r²SCAN+rVV10 run on Pca2_1 ZrO2 (001) slab in vacuum (6 cation layers), polar axis [001], (1×2) surface cell of 53 Å² with 1 × (F⁻ adsorbed on the P+ surface, F substituted for O on the P− surface) (remark: not checked against measurements; includes the effect of the field from its faces' net charge) finished: excess energy per surface area (mean of both faces, relative to the crystal and free HF and H2O at 0 K) = 1.577 J/m², energy relative to the bulk monoclinic (P21/c) phase and free HF and H2O at 0 K = 472.6 meV per cation
PBEsol on r²SCAN+rVV10 geometries run on a free-standing (001) film of 6 cation layers cut from polar orthorhombic (Pca21) HfO2, polar axis c, with 1 NH3 taken up on each face per 26 Å² cell, faces named by its polarization as cut (remark: not checked against measurements; the film left that phase as it relaxed, and what it became depends on the search) finished: excess energy per surface area (mean of both faces, relative to the crystal and free NH3 at 0 K) = 0.821 J/m², energy relative to the bulk monoclinic (P21/c) phase and free NH3 at 0 K = 283.7 meV per cation
one-shot HSE06 on r²SCAN+rVV10 orbitals and geometries run on Pca2_1 Hf0.5Zr0.5O2 (011) slab in vacuum (8 cation layers), polar c axis, alternating Hf/Zr planes, 3 × (O → 2 F) per 37 Å² surface cell on each side (remark: not checked against measurements; includes the effect of the field from its faces' net charge) finished: excess energy per surface area (mean of both faces, relative to the crystal and free HF and H2O at 0 K) = -0.705 J/m², energy relative to the bulk monoclinic (P21/c) phase and free HF and H2O at 0 K = -139.9 meV per cation